| formula | symmetry | method | result |
|---|---|---|---|
| Rb3AsF6 | R3 | r²SCAN + spin-orbit coupling | spin splitting ΔEVB 0.00 meV; CB spin splitting 12 meV; CB spin-splitting coefficient α 0.09 eV Å |
| BaLaNpO6 | P-31c | r²SCAN + spin-orbit coupling | spin splitting ΔEVB 0.00 meV; coefficient α of the SOC-induced valence-band spin splitting 0.00 eV Å; CB spin splitting 0.00 meV; CB spin-splitting coefficient α 0.00 eV Å |
| Ba2Zn2AsPO | Cm | r²SCAN + spin-orbit coupling | spin splitting ΔEVB 0.00 meV; coefficient α of the SOC-induced valence-band spin splitting 0.09 eV Å; CB spin splitting 0.00 meV; CB spin-splitting coefficient α 0.05 eV Å |
| C14H11N3O2S | P-1 | r²SCAN + spin-orbit coupling | spin splitting ΔEVB 0.00 meV; coefficient α of the SOC-induced valence-band spin splitting 0.00 eV Å; CB spin splitting 0.00 meV; CB spin-splitting coefficient α 0.00 eV Å |
| BaGe(BO3)2 | R-3 | r²SCAN + spin-orbit coupling | spin splitting ΔEVB 0.00 meV; coefficient α of the SOC-induced valence-band spin splitting 0.00 eV Å; CB spin splitting 0.00 meV; CB spin-splitting coefficient α 0.00 eV Å |
| C7H5F2NO | P21 | r²SCAN + spin-orbit coupling | spin splitting ΔEVB 0.00 meV; CB spin splitting 0.00 meV |
| Ba3MgTaNbO9 | P3m1 | r²SCAN + spin-orbit coupling | spin splitting ΔEVB 0.00 meV; ΔSO (conduction band) 0.15 eV; CB spin splitting 0.00 meV |
| AgCd2AlS4 | I-42m | r²SCAN + spin-orbit coupling | spin splitting ΔEVB 3 meV; CB spin splitting 0.00 meV |
| Rb2AgNp3O12 | R-3m | r²SCAN + spin-orbit coupling | spin splitting ΔEVB 0.00 meV; coefficient α of the SOC-induced valence-band spin splitting 0.00 eV Å; CB spin splitting 0.00 meV; CB spin-splitting coefficient α 0.00 eV Å |
| BaPt(SO4)2 | C2/m | r²SCAN + spin-orbit coupling | spin splitting ΔEVB 0.00 meV; coefficient α of the SOC-induced valence-band spin splitting 0.00 eV Å; CB spin splitting 0.00 meV; CB spin-splitting coefficient α 0.00 eV Å |
| Nb2OsPtSn2 | I-42d | r²SCAN + spin-orbit coupling | spin splitting ΔEVB 5 meV; coefficient α of the SOC-induced valence-band spin splitting 0.21 eV Å; CB spin splitting 0.00 meV |
| MoCoGa | F-43m | r²SCAN + spin-orbit coupling | spin splitting ΔEVB 32 meV; CB spin splitting 6 meV; CB spin-splitting coefficient α 1.1 eV Å |
| Fr2AgBiI6 | Fm-3m | r²SCAN + spin-orbit coupling | spin splitting ΔEVB 0.00 meV; coefficient α of the SOC-induced valence-band spin splitting 0.00 eV Å; CB spin splitting 0.00 meV; CB spin-splitting coefficient α 0.00 eV Å |
| KAcZn2H8 | P-3 | r²SCAN + spin-orbit coupling | spin splitting ΔEVB 0.00 meV; coefficient α of the SOC-induced valence-band spin splitting 0.00 eV Å; CB spin splitting 0.00 meV; CB spin-splitting coefficient α 0.00 eV Å |
| C11H10CrO3 | P2_1/m | r²SCAN + spin-orbit coupling | spin splitting ΔEVB 0.00 meV; coefficient α of the SOC-induced valence-band spin splitting 0.00 eV Å; CB spin splitting 0.00 meV; CB spin-splitting coefficient α 0.00 eV Å |
| BaPdSe2 | Cmcm | r²SCAN + spin-orbit coupling | spin splitting ΔEVB 0.00 meV; coefficient α of the SOC-induced valence-band spin splitting 0.00 eV Å; CB spin splitting 0.00 meV; CB spin-splitting coefficient α 0.00 eV Å |
| orthorhombic perovskite CaZrO3 | - | r²SCAN + spin-orbit coupling | spin splitting ΔEVB 0.00 meV; coefficient α of the SOC-induced valence-band spin splitting 0.00 eV Å; CB spin splitting 0.00 meV; CB spin-splitting coefficient α 0.00 eV Å |
| SnSiTe3 | C2/m | r²SCAN + spin-orbit coupling | spin splitting ΔEVB 0.00 meV; coefficient α of the SOC-induced valence-band spin splitting 0.00 eV Å; CB spin splitting 0.00 meV; CB spin-splitting coefficient α 0.00 eV Å |
| barite-type BaCrO4 | - | r²SCAN + spin-orbit coupling | spin splitting ΔEVB 0.00 meV; coefficient α of the SOC-induced valence-band spin splitting 0.00 eV Å; CB spin splitting 0.00 meV; CB spin-splitting coefficient α 0.00 eV Å |
| RbGa(HPO3)2 | P6_3mc | r²SCAN + spin-orbit coupling | spin splitting ΔEVB 0.00 meV; CB spin splitting 0.00 meV |
| PbPa2Se6 | P-31m | r²SCAN + spin-orbit coupling | spin splitting ΔEVB 0.00 meV; coefficient α of the SOC-induced valence-band spin splitting 0.00 eV Å; CB spin splitting 0.00 meV; CB spin-splitting coefficient α 0.00 eV Å |
| Rb2CaZn2O4 | C2/m | r²SCAN + spin-orbit coupling | spin splitting ΔEVB 0.00 meV; coefficient α of the SOC-induced valence-band spin splitting 0.00 eV Å; CB spin splitting 0.00 meV; CB spin-splitting coefficient α 0.00 eV Å |
| BaLa2F8 | C2/m | r²SCAN + spin-orbit coupling | spin splitting ΔEVB 0.00 meV; coefficient α of the SOC-induced valence-band spin splitting 0.00 eV Å; CB spin splitting 0.00 meV; CB spin-splitting coefficient α 0.00 eV Å |
| NiGeS3 | C2/m | r²SCAN + spin-orbit coupling | spin splitting ΔEVB 0.00 meV; coefficient α of the SOC-induced valence-band spin splitting 0.00 eV Å; CB spin splitting 0.00 meV; CB spin-splitting coefficient α 0.00 eV Å |